{"formula": "adsorbed BH₃ on TMS-capped α-cristobalite SiO₂(101), 2.4 O-TMS/nm² and 2.4 OH/nm²", "case": "coverage 0.61 per nm², reacted: BCH6 (with CH3 from the surface, on Si)", "xc": "rev-vdW-DF2//r2SCAN+rVV10", "remark": "not checked against measurements; one of several forms of this termination; counts from the monomer, though the vapour can be largely dimers; other products may be lower", "ΔE_ads, reactive, from the gas phase (exothermic < 0) [eV]": -0.87}
{"formula": "RuO₄ on Si(111) terminated by one CH₃ group per surface Si atom", "case": "coverage 0.87 per nm², reacted: split into RuOH (with H from the surface, on C) and 3 × O (on Si), 3 Ru-O bonds opened", "xc": "rev-vdW-DF2//r2SCAN+rVV10", "remark": "not checked against measurements; other products may be lower", "ΔE_ads, reactive, from the gas phase (exothermic < 0) [eV]": -3.45}
{"formula": "Sn(NMe2)4 adsorbed on hydroxylated monoclinic HfO2(-111), with 2.3 terminal OH and 2.3 bridging OH per nm²", "case": "coverage 0.76 per nm², reacted: SnC8H25N4 (with H from the surface, on Hf and O)", "xc": "HSE06-D3//r2SCAN+rVV10", "remark": "not checked against measurements; other products may be lower", "ΔE_ads, reactive, from the gas phase (exothermic < 0) [eV]": -2.74}